Within SOGGA, NbZr2 (space group P6/mmm) is found to have a formation enthalpy of 0.17 eV atom⁻¹.